GeBiSbTe4, ultrathin sheet / GGA-PBE / average electron effective mass: 0.11 m₀